{"formula": "aluminum niobium oxide AlNbO₄", "sg": "I4₁md", "xc": "HSE06", "remark": "doubtful: it includes the strain energy of another functional's geometry", "energy relative to the C2/m structure [meV/atom]": 77.21}
{"formula": "gallium niobium oxide GaNbO₄", "sg": "I4̄", "xc": "optPBE-vdW", "energy relative to the C2/m structure [meV/atom]": 121.6}
{"formula": "AgBO₂", "sg": "C2/c", "xc": "vdW-DF-C09", "remark": "doubtful: it includes the strain energy of another functional's geometry", "energy relative to the C2/m structure [meV/atom]": -4.57}
{"formula": "molybdenum arsenide MoAs₂", "sg": "Pa3̄", "xc": "vdW-DF-C09", "remark": "doubtful: it includes the strain energy of another functional's geometry", "energy relative to the C2/m structure [meV/atom]": 653.6}
{"formula": "alpha-Ga₂O₃", "sg": "R3̄c", "xc": "HSE06", "remark": "doubtful: it includes the strain energy of another functional's geometry", "energy relative to the C2/m structure [meV/atom]": 28.32}
{"formula": "indium sulfide In₂S₃", "sg": "C2/c", "xc": "PBEsol", "energy relative to the C2/m structure [meV/atom]": 55.41}